crystal	symmetry	case	functional	remark	result
Y4Bi3	I-43d	Sn substituting for Bi, 1 in 12	optB88-vdW	doubtful: it includes the strain energy of another functional's geometry	ΔE_sub 0.0 eV
ordered Ta0.5Nb0.5Pd6Zn	#139	-	r²SCAN+SOC	doubtful: it includes the strain energy of another functional's geometry	E_form -0.5 eV atom⁻¹
Cd2SnSiP4	I-4	(100) surface, 8.6 Å film	HISS	doubtful: it includes the strain energy of another functional's geometry	surface energy per unit area 1.0 J m-2
Ti2CuAl3	#194	(10-10) face, 8.9 Å film	r2SCAN	-	net magnetic moment μ 0.3 Bohr magnetons per atom
L12 Ni3Sn	Pm-3m	As substituting for Sn, 1 in 8	PBEsol	-	electronic DOS in a window of about ±0.4 eV centered on the Fermi energy 0.709 states/eV per atom
Y2IrNi3	#166	neutral point defect v_Ir, 24-atom cell	r2SCAN	-	average outward relaxation of the first-neighbor shell around the defect 0.025 Å; largest displacement of a host atom 0.064 Å
ordered InAs0.75Sb0.25	#115	point defect Te_As (site 2 of 2), 1 in 12	mBEEF	-	computed ε(lowest unoccupied) − ε(highest occupied) 0.000 eV
LaNb2O6	#12	(110) face, 11.0 Å film	SevenNet-l3i5 (machine-learned potential)	-	surface energy per unit area 0.6 J m-2
SrPd2Bi	Pna21	-	PET-OMAD-S (machine-learned potential)	-	lowest zone-center optical phonon frequency (negative if imaginary) 24.40 cm⁻¹
La6PSb5	C2/m	(010) surface, 6.8 Å film	PBEsol	-	work function 3.7 eV
La2CdZnSbPO2	I212121	-	HSE06	-	computed energy gap 1.4 eV
La2SnSe5	-	(100) surface slab, about 12 Å thick (on the ordered crystal's own axes), with Te for the outermost Se	rev-vdW-DF2	-	computed energy gap 0.0 eV